Within r2SCAN, Fe2Eu2LiN3 [C2/c] is found to have a density of states at the Fermi energy of 0.18 per eV per atom.
Pt3RhBa8 [R-3m] was studied in r²SCAN+rVV10, where its unscreened Drude plasma frequency ħω_p equals 2.48 eV, its minimum Drude plasma frequency over polarization directions equals 2.30 eV, its position of the lowest plasmon resonance equals 6.53 eV, its solar absorptance at zero transmittance equals 57 %, its luminous transmittance T_lum for a 10 nm thin film equals 46 % and its hyperbolic window width equals 0.00 eV.
Within r2SCAN, ZnAgCu2Mg2Sc2 [P-4m2] is found to have an average Sc Bader charge of 1.49 e, an average Mg Bader charge of 1.54 e, an average Cu Bader charge of -1.47 e, an average Ag Bader charge of -1.65 e and an average Zn Bader charge of -1.47 e.
Ag2LaSr [P4/mmm] was studied in r2SCAN, where its plasma energy equals 4.20 eV, its RMS Fermi velocity equals 5.00 ×10⁵ m/s, its electrical resistivity times electron MFP equals 14.6 ×10⁻¹⁶ Ω m², its minimum plasma energy ħω_p equals 3.59 eV, its maximum plasma frequency equals 4.47 eV and its best-axis ρλ equals 13.1 ×10⁻¹⁶ Ω m².